{"formula": "the gas-phase dissociative electron attachment e⁻ + ZrCp2 → ZrCp⁻ + Cp", "xc": "r2SCAN-D4//ωB97X-D3(BJ)", "remark": "not checked against measurements", "thermochemical threshold energy at 0 K [eV]": 3.97}